Calculated properties

At the DFT (LDA) level, a two-dimensional (2D) nanosheet of BiSbSe3 (+1.5% biaxial strain in its plane) shows an electron affinity χ of 5.46 eV.
At the RPBE level, VMo2Si6 [Fmmm] (+3% biaxial strain in the (100) plane) shows a density of states within about 0.2 eV of the Fermi energy of 0.365 states/eV per atom.
According to DFT-r2SCAN, ordered Sc0.5In0.5N [R-3m] has a lowest optical phonon frequency at Γ (imaginary shown as negative) of 137.8 cm-1, a mean clamped-ion dielectric constant of 8.126, a zero-frequency electronic refractive index (directional average) of 2.851 and a birefringence Δn (ne − no) of -0.072.
At the DFT-PBEsol level, TaInAs [C2] shows a mean atomic volume of 18.8 Å³ per atom.
According to DFT-PBEsol, TaVO5 [P21/m] (-2% uniaxial strain along [100]) (remark: doubtful) has a conduction-band effective mass of 4.06 m₀.
According to PET-OMat-S (machine-learned potential), Ru2Cu5Al5 [R3] (-2% biaxial strain in the (0001) plane) has a mean atomic volume of 13.2 Å³ per atom.
At the revPBE level, WGeO4 [P213] (remark: doubtful: it includes the strain energy of another functional's geometry) shows a total energy with respect to the Pnna structure of -24.32 meV atom⁻¹.
At the DFT-PBE level, a two-dimensional (2D) nanosheet of SbBiSeTe2 shows a formation energy per atom of -0.23 eV per atom.